- Bi2Sb2STe5 (P2/m), +1% biaxial strain in the (001) plane: HSE06+D3 longest distance from Bi to its first shell of neighbours 3.179 Å, strain normal to the (001) plane -1.043 %